RPBE on r²SCAN geometries gives the recoil ejection of H from the surface of β-Si3N4(0001) with 6.0 F per nm² and 6.0 NH per nm² (kick 25° from the outward normal at a random open azimuth to the H atom, which has 1 H-N bond to the surface and lies 0.45 Å below the highest atom, 1.50 nm² cell at 0 K) (remark: not checked against measurements) an energy required to fully detach neutral H without re-optimisation of any atomic positions of 4.76 eV.
RPBE on r²SCAN geometries gives the recoil ejection of Cl from the surface of initially clean asymmetric-dimer Ge(100)-p(2×2) with HCl added to a coverage of 3.1 × 10¹⁴ cm⁻² (kick along the outward normal to the Cl atom, which has 1 Cl-Ge bond to the surface and is outermost, 1.28 nm² cell at 0 K) (remark: the same calculation in r2SCAN missed its lab check on differences between elements' cohesive energies) an energy required to fully detach neutral Cl without re-optimisation of any atomic positions of 3.40 eV.
PBEsol on r²SCAN geometries predicts that the recoil ejection of SiF from the surface of Si(110) with one Si-H bond per outermost atom, of which 4.8 per nm² are converted to Si-F (kick along the outward normal to the group SiF as a whole, which has 3 Si-Si bonds to the surface and whose Si lies 1.29 Å below the highest atom, 1.25 nm² cell at 0 K) (remark: the same calculation in r2SCAN missed its lab check on differences between elements' cohesive energies) has a rigid separation energy of neutral SiF from the surface (no atoms relaxed) of 6.51 eV.
PBEsol on r²SCAN geometries predicts that the recoil ejection of SiF2 from the surface of α-cristobalite SiO2(101) with 4.9 F per nm², then modified (O replaced by 2 F: 0.6 per nm²) (kick along the outward normal to the group SiF2 as a whole, which has 2 Si-O bonds to the surface and whose Si lies 1.00 Å below the highest atom, 1.63 nm² cell at 0 K) (remark: not checked against measurements) has a rigid separation energy of neutral SiF2 from the surface (no atoms relaxed) of 10.47 eV.
r2SCAN meta-GGA gives the recoil ejection of Si(OH) from the surface of 4H-SiC(0001), with one OH on each top Si atom (kick along the outward normal to the group Si(OH) as a whole, which has 3 Si-C bonds to the surface and whose Si lies 2.06 Å below the highest atom, 0.98 nm² cell at 0 K) (remark: not checked against measurements) a rigid separation energy of neutral Si(OH) from the surface (no atoms relaxed) of 10.14 eV.
r²SCAN+rVV10 on r²SCAN geometries predicts that the recoil ejection of AlF from the surface of initially bare α-Al2O3(0001), then modified (O replaced by 2 F: 5.1 per nm²) (kick along the outward normal to the group AlF as a whole with ligands that it shared with its neighbours, which has 2 Al-O, 2 Al-F and 1 F-Al bonds to the surface and whose Al lies 1.70 Å below the highest atom, 1.37 nm² cell at 0 K) (remark: not checked against measurements) has a rigid separation energy of neutral AlF from the surface (no atoms relaxed) of 13.06 eV.
PBEsol on r²SCAN geometries gives the recoil ejection of S from the surface of initially bare Mo(110), then modified (added S: 14.3 per nm²) (kick along the outward normal to the S atom, which has 1 S-Mo bond to the surface and is outermost, 0.84 nm² cell at 0 K) (remark: the same calculation in r2SCAN missed its lab check on differences between elements' cohesive energies) an energy required to fully detach neutral S without re-optimisation of any atomic positions of 5.24 eV.
RPBE on r²SCAN geometries gives the recoil ejection of S from the surface of initially clean Cu(110) with 16.7 S atoms added per nm² (kick along the outward normal to the S atom, which has 4 S-Cu bonds to the surface and is outermost, 0.72 nm² cell at 0 K) (remark: the same calculation in r2SCAN missed its lab check on differences between elements' cohesive energies) an energy required to fully detach neutral S without re-optimisation of any atomic positions of 4.25 eV.
HSE06 on r²SCAN geometries gives the recoil ejection of HfCl from the surface of amorphous HfO2 with 6.7 OH per nm², then modified (added HCl: 0.8 per nm²) (kick along the outward normal to the group HfCl as a whole, which has 6 Hf-O bonds to the surface and whose Hf lies 3.26 Å below the highest atom, 1.19 nm² cell at 0 K) (remark: not checked against measurements; a learned potential made the glass) a rigid separation energy of neutral HfCl from the surface (no atoms relaxed) of 21.03 eV.
RPBE on r²SCAN geometries predicts that the recoil ejection of Ga from the surface of pristine GaN(10-10) (kick 25° from the outward normal at a random open azimuth to the Ga atom, which has 3 Ga-N bonds to the surface and lies 0.26 Å below the highest atom, 0.99 nm² cell at 0 K) (remark: not checked against measurements) has an energy required to fully detach neutral Ga without re-optimisation of any atomic positions of 7.70 eV.
r²SCAN+rVV10 on r²SCAN geometries gives the recoil ejection of Cl from the surface of initially clean Al(111) with 1.2 Cl atoms added per nm² (kick along the outward normal to the Cl atom, which has 1 Cl-Al bond to the surface and is outermost, 0.83 nm² cell at 0 K) (remark: the same calculation in r2SCAN missed its lab check on differences between elements' cohesive energies) an energy required to fully detach neutral Cl without re-optimisation of any atomic positions of 3.63 eV.
PBEsol on r²SCAN geometries gives the recoil ejection of TiO from the surface of initially bare TiN(100), with N replaced by O at 2.8 per nm² (kick along the outward normal to the group TiO as a whole with ligands that it shared with its neighbours, which has 3 Ti-N, 1 Ti-O and 4 O-Ti bonds to the surface and whose Ti lies 0.22 Å below the highest atom, 0.71 nm² cell at 0 K) (remark: not checked against measurements) a rigid separation energy of neutral TiO from the surface (no atoms relaxed) of 12.58 eV.
HSE06 on r²SCAN geometries predicts that the recoil ejection of Zr from the surface of (-111) surface of monoclinic ZrO2, originally clean, then F-substituted (O replaced by 2 F, 3.0 per nm²) (kick along the outward normal to the Zr atom, which has 4 Zr-O and 3 Zr-F bonds to the surface and lies 1.76 Å below the highest atom, 1.33 nm² cell at 0 K) (remark: not checked against measurements; the free atom's calculated spin isn't the real one's) has an energy required to fully detach neutral Zr without re-optimisation of any atomic positions of 25.46 eV.
r2SCAN meta-GGA predicts that the recoil ejection of WH from the surface of initially clean W(110) with 3.5 H atoms added per nm² (kick along the outward normal to the group WH as a whole with ligands that it shared with its neighbours, which has 10 W-W and 2 H-W bonds to the surface and whose W lies 1.06 Å below the highest atom, 0.85 nm² cell at 0 K) (remark: this method missed its lab check on differences between elements' cohesive energies) has a rigid separation energy of neutral WH from the surface (no atoms relaxed) of 11.12 eV.